Calculated properties

formula, case, method, C-H distance (reacting bond in the first reactant) [Å], C-H Mayer bond order (reacting bond in the first reactant), Hirshfeld charge on the Rh in the first reactant [e], Hirshfeld charge on the C at the reaction site in the first reactant [e]
gas-phase abstraction Rh(MeCp)(chd) + Cl → Rh(cyclo[CH2CHCHCHCHCH])(MeCp) + HCl, "chd: 1,3-cyclohexadiene", ωB97X-D3(BJ), 1.11, 0.94, 0.33, -0.08